Computed values

Within r2SCAN, ZnNaKO2 (C2/c) (evaluated at temperature T = 300 K) is found to have a median mean free path of heat-carrying phonons of 2.7 nm, a κ-weighted median phonon speed of 2.4 km s⁻¹ and a thermal-conductivity-weighted median phonon lifetime of 1.2 ps. Within r2SCAN+SOC, Zn3HgSe4 (Pmn2_1) is found to have an intrinsic carrier density at 600 K of 4e+14 cm^-3 and an intrinsic carrier density at 900 K of 2.6e+16 cm^-3. MoCr3Se8 (Pm) was studied in r2SCAN+rVV10, where its total magnetic moment per atom equals 0.00 μ_B/atom. Valence-band holes in AlLaBaO4 (P2_12_12_1) was studied in HSE06+SOC, where its thermopower S with 1e+18 carriers/cm³ at 900 K equals 838 μV K⁻¹, its thermopower S with 1e+19 carriers/cm³ at 900 K equals 640 μV K⁻¹, its thermopower S with 1e+20 carriers/cm³ at 900 K equals 441 μV K⁻¹ and its thermopower S with 1e+21 carriers/cm³ at 900 K equals 244 μV K⁻¹. Within r2SCAN+rVV10, CdDy2S4 (Fd-3m) (evaluated at temperature T = 300 K) is found to have a third- to second-order force ratio F_3/F_2 in percent at classical thermal displacements of 20, a percentage share of four-phonon interactions in the scattering of heat-conducting phonons of 11 and a percentage of lattice thermal conductivity from wave-like tunnelling of 3. Within r2SCAN+SOC, valence-band holes in Ca4SeS3 (P4/mmm) is found to have a thermopower S with 1e+18 carriers/cm³ at 900 K of 658 μV K⁻¹, a thermopower S with 1e+19 carriers/cm³ at 900 K of 460 μV K⁻¹, a thermopower S with 1e+20 carriers/cm³ at 900 K of 269 μV K⁻¹ and a thermopower S with 1e+21 carriers/cm³ at 900 K of 116 μV K⁻¹. Within r2SCAN+rVV10, half-Heusler BiPtCe is found to have an average Ce vibrational frequency ω_av of 124 1/cm, an average Pt vibrational frequency ω_av of 75 1/cm and an average Bi vibrational frequency ω_av of 91 1/cm. Within r2SCAN+SOC, valence-band holes in bismuthinite (bismuth(III) sulfide) (remark: The undoped crystal's own electrons and holes change the coefficient by 10 μV/K or more up to 10¹⁸ per cm³ at 900 K, and the second set's often at heavier doping and lower temperature too. Those values hang on the gap, and on giving electrons and holes the same relaxation time. r2SCAN usually makes a gap too narrow. HSE06 gives these bands a gap of 1.46 eV) is found to have a thermopower S with 1e+18 carriers/cm³ at 900 K of 597 μV K⁻¹, a thermopower S with 1e+19 carriers/cm³ at 900 K of 560 μV K⁻¹, a thermopower S with 1e+20 carriers/cm³ at 900 K of 366 μV K⁻¹ and a thermopower S with 1e+21 carriers/cm³ at 900 K of 186 μV K⁻¹.